Task: estimate the r2SCAN with HSE06 band edges result for interstitial Fe in InAl3As4 (P-43m) (an ordered alloy, with the pure elements as reservoirs) (remark: a lower state may be missing; not checked against measurements).
Answer: formation energy with Fermi level in mid gap 2.29 eV and most stable charge with Fermi level in mid gap 1 e

Q: What does HSE give for a nearest-neighbor Mg_Zr–V_O pair in monoclinic ZrO₂ (charge +1, spin 1/2, on the O site with 3 Zr at a mean 2.09 Å, about C1 symmetry, nucleus: O with 3 Zr at 2.05 to 2.20 Å, 2.6 Å from the atom with the most spin) (remark: this charge is never the stable one)?
A: The isotropic ¹⁷O hyperfine coupling a is -16.1 MHz, the axial ¹⁷O hyperfine coupling b (A∥ = a + 2b) is -12.1 MHz, the net spin on the atom (in its Voronoi cell) is 0.069 electrons, the net s spin on the atom (in its PAW sphere) is 0.002 electrons and the net p spin on the atom (in its PAW sphere) is 0.062 electrons.

Q: What does ωB97M-V/SMD//B3LYP-D4 give for HCl + Hf(OH)₃(NH₂) → NH₃ + HfCl(OH)₃ (in water) (undissociated species, c = 1 mol/L, pure H2O as implicit solvent only) (remark: checked against only a few measurements)?
A: The Gibbs energy of reaction at 25 °C is -112.6 kJ/mol and the electronic energy of reaction is -122.6 kJ/mol.

Task: estimate the CCSD(T)//ωB97X-D3(BJ) result for the gas-phase dissociative ionization e⁻ + 4-MeOC6H4NH2 → C6H6NO⁺ (SMILES Nc1ccc([O])cc1) + CH3 + 2 e⁻ (parent molecule: 4-methoxyaniline).
Answer: thermochemical threshold energy at 0 K 9.39 eV

Q: What does PBEsol on HSE06 geometries give for the point defect Ag_Si in diamond cubic Si (Fd-3m) (charge +1, spin 1, about Cs symmetry, nucleus: Si with 4 Si at 2.35 to 2.36 Å, 6.79 Å from the atom with the most spin, mean of 5 alike) (remark: the ground state is unsure; the isotropic part lacks core polarization)?
A: The isotropic ²⁹Si hyperfine coupling a is -7.96 MHz and the axial ²⁹Si hyperfine coupling b (A∥ = a + 2b) is -2.05 MHz.

Task: estimate the B3LYP-D4/C-PCM result for the third transition state in the aqueous cleavage of the Si-O bond of SiF3-OH by H2PO4⁻ (3 further explicit waters, etchant at 1 mol/L, associative path; at this point: Si-O breaks).
Answer: Si-O distance (bond to the leaving group) 2.759 Å and magnitude of the imaginary frequency 70 cm-1

Q: What does ωB97M-V/C-PCM//B3LYP-D4 give for the Si-H bond of Si(SiH₃)(OH)₂-H, a model cluster for silicon, oxidized by aqueous H₂O₂ in the presence of NH₃ (3 additional explicit water molecules, 1 M preassociated etchant, stepwise oxidation) (remark: this method missed its lab check; the change with temperature is unreliable)?
A: The log10 of the Eyring rate per bond in s⁻¹ (80 °C, 1 mol/L of preassociated etchant) is -0.5.

Q: What does rev-vdW-DF2//r2SCAN+rVV10 give for the etch step (*NH)(*O)Si(OH)2 + H2O(g) → (*NH)Si(OH)3 + *OH (H2O breaking the Si-O back bond, with a neighbouring group of the surface as the proton's relay; once the site has reacted with 1 H2O) on amorphous Si2N2O with 1.7 NH2, 3.4 OH and 3.4 NH per nm² (at the Si that starts bonded to O at 1.62, O at 1.63, O at 1.66 and N at 1.71 Å, whose 1.66 Å bond breaks, 1.18 nm² cell) (remark: r2SCAN+rVV10 missed its lab check on barriers; its edge-sharing tetrahedra may be unusually reactive; one patch of a glass that a learned potential made; one site of one small amorphous model; the surface is metastable, as it has a lower form)?
A: The activation barrier (from the adsorbed state) is 1.96 eV, the transition-state energy (relative to the separated reactants) is 1.24 eV and the reverse barrier is 0.89 eV.

Task: estimate the r2SCAN+rVV10 result for a w-AlN(0001) capacitor (Al(111) electrodes, shorted, V = 0) (8 cation planes thick, fcc Al strained to fit the film, abrupt single-domain model, polarized from bottom to top, with one N vacancy in the layer of cation plane 5 from the bottom, one per 58 Å², neutral cell, planes counted from the interface that the polarization points away from) (remark: not checked against measurements; an electrode reconstructed).
Answer: out-of-plane polar cation-anion offset in cation plane 1 0.54 Å, out-of-plane polar cation-anion offset in cation plane 2 0.55 Å, out-of-plane polar cation-anion offset in cation plane 3 0.55 Å, out-of-plane polar cation-anion offset in cation plane 4 0.55 Å, out-of-plane polar cation-anion offset in cation plane 5 0.61 Å and out-of-plane polar cation-anion offset in cation plane 6 0.63 Å

Task: estimate the PBEsol on rescaled r2SCAN geometries result for the Ir-O pair (Ir on Cu's site and interstitial O) in Cu (Fm-3m) (108-site supercell, 2.08 Å apart, sharing 4 host neighbours, O beside 5 Cu) (remark: not checked against measurements).
Answer: binding energy (positive if they attract) -0.460 eV

Task: estimate the optB88-vdW//rev-vdW-DF2 result for the reaction cyclo[C(CH₃)(NCH₃)N(CH₃)SiH₂]* → cyclo[C(CH₃)(NCH₃)N(CH₃)SiH]* + H* on Ni/Si-terminated NiSi(010) (axes b < a < c) (remark: not checked against measurements; a bond is so stretched that an adsorbate may be little more than its pieces).
Answer: reaction energy (each species adsorbed separately) -0.60 eV

Task: estimate the GGA-PBEsol result for interstitial vanadium diffusion in rhombohedral LaAlO₃ (R-3c) (path: the lowest for long-range travel along one line, charge +2) (remark: rough, as the host's stress is far from linear; a rival form or path lies close; not checked against measurements).
Answer: migration volume (positive if pressure raises the barrier) 1.8 Å³